| crystal | method | result |
|---|---|---|
| Pbca HfO2(010) on 4H SiC(11-20) | r²SCAN+rVV10 with HSE06 band edges | valence band offset Ev(HfO2) − Ev(SiC) -2.90 eV; conduction band offset Ec(HfO2) − Ec(SiC) -0.0363 eV |
| C2/c Nb2O5(100) on P21/c Bi2O3(010) | r²SCAN+rVV10 with HSE06 band edges | valence band offset Ev(Nb2O5) − Ev(Bi2O3) -1.20 eV; conduction band offset Ec(Nb2O5) − Ec(Bi2O3) -0.155 eV |
| tetragonal InGaSb2 (100) [zincblende (110)] grown on cubic ZnSe (110) | r²SCAN+rVV10 with HSE06 band edges | valence band offset Ev(InGaSb2) − Ev(ZnSe) 1.32 eV; conduction band offset Ec(InGaSb2) − Ec(ZnSe) -0.911 eV |
| orthorhombic RuP2 (101) grown on cubic PbSe (100) | r²SCAN+rVV10 with HSE06 band edges | valence band offset Ev(RuP2) − Ev(PbSe) 0.0499 eV; conduction band offset Ec(RuP2) − Ec(PbSe) 0.785 eV |
| R-3c Al2O3(01-12) on Imm2 SrSi6N8(010), fit 2 | r²SCAN+rVV10 with HSE06 band edges | valence band offset Ev(Al2O3) − Ev(SrSi6N8) -2.84 eV; conduction band offset Ec(Al2O3) − Ec(SrSi6N8) 0.914 eV |
| orthorhombic CrSBr (001) grown on tetragonal SnO2 (110) | r²SCAN+rVV10 with HSE06 band edges | valence band offset Ev(CrSBr) − Ev(SnO2) 2.24 eV; conduction band offset Ec(CrSBr) − Ec(SnO2) 1.12 eV |
| tetragonal CuGaS2 (110) grown on cubic La2Hf2O7 (110) | r²SCAN+rVV10 with HSE06 band edges | valence band offset Ev(CuGaS2) − Ev(La2Hf2O7) 2.18 eV; conduction band offset Ec(CuGaS2) − Ec(La2Hf2O7) -1.54 eV |
| triclinic In4Sn3O12 (01-1) grown on tetragonal MgF2 (110) | r²SCAN+rVV10 with HSE06 band edges | valence band offset Ev(In4Sn3O12) − Ev(MgF2) 2.57 eV; conduction band offset Ec(In4Sn3O12) − Ec(MgF2) -4.28 eV |